Computed values

According to r²SCAN+rVV10 with HSE06 band edges, a platinum substitutional on zinc (PtZn) in tetragonal MgZnSe2 (P-4m2) (atomically ordered alloy) (remark: spin-orbit coupling matters here, and is left out; less sure for a partly filled d or f shell; the host's gap may be too narrow) has a transition level above valence band (+1/0) of 0.80 eV, a transition level below conduction band (+1/0) of 2.14 eV, a transition level above valence band (0/-1) of 1.79 eV, a transition level below conduction band (0/-1) of 1.15 eV, a transition level above valence band (-1/-2) of 2.43 eV and a transition level below conduction band (-1/-2) of 0.51 eV.